Computed values

amorphous oxide of In and Zn in the atomic ratio 2:1, O atom (bonded to 3 In and 1 Zn; 2.83 Å from the defect) at interstitial H (charge -1; as H on metal; nearest metals Zn at 1.6 Å, Zn at 2.4 Å, In at 2.7 Å, In at 3.3 Å and In at 3.4 Å) / LAK on r²SCAN geometries (remark: such values missed their lab check; a learned potential made the glass; usually not the lowest form at this charge) / ¹⁷O quadrupole coupling constant (C_Q): 3.29 MHz
amorphous oxide with a metal composition of In:Ga:Zn = 2:1:3, O atom (of a hydroxyl; neighbours Zn at 2.01 Å (which has 4 O), Zn at 2.05 Å (4 O), In at 2.42 Å (5 O); H at 0.997 Å; 1.0 Å from the defect) at an O vacancy holding two H (charge +2; as one H on metal and a hydroxyl; the missing O was bonded to 2 In and 2 Zn; nearest metals In at 2.1 Å, In at 2.2 Å, Zn at 2.6 Å, Zn at 3.1 Å and Zn at 3.2 Å) / DFT-r2SCAN (remark: such values missed their lab check; a learned potential made the glass) / ¹⁷O quadrupole coupling constant (C_Q): -4.19 MHz / electric field gradient asymmetry parameter: 0.25